1. NiTe2 (space group C2/m, monoclinic), cobalt substituting for nickel (Co_Ni), (10-10)-oriented, in-plane biaxial strain of -0.75%, 1 of 8 sites doped: PBE+D2 (remark: doubtful: it includes the strain energy of another functional's geometry) energy of substitution 0.1 eV
2. SnGe3Si8 (space group P3m1, trigonal), boron substituting for silicon (B_Si) (site 4 of 8), 1 out of 24: PET-OMat-S (machine-learned potential) energy of substitution 0.7 eV